DFT results

Calculations on an O atom (bonded to 1 In, 1 Ga and 1 Zn; 3.39 Å from the defect) at interstitial H (charge -1; as a hydroxyl; nearest metals Ga at 2.3 Å, Zn at 2.5 Å, Ga at 2.7 Å, Ga at 2.8 Å and Zn at 3.0 Å) in amorphous InGaZnO$_4$ with a low mass density of 4.75 g cm⁻³ with DFT (r2SCAN) (remark: not checked against measurements; a learned potential made the glass; it may ionize in a larger cell; metals trap two of the electrons, and in HSE06 such forms are almost never as stable as charge +1; includes a lasting rearrangement of the glass; without the cell's charged background, about 0.2 eV higher per unit of positive charge; with the core hole its sign may differ) yield an initial-state oxygen 1s core-electron binding energy minus its mean value in the film without defects of 0.32 eV and an O 1s binding energy shift in the initial-state approximation, relative to the same atom without the defect of -0.20 eV.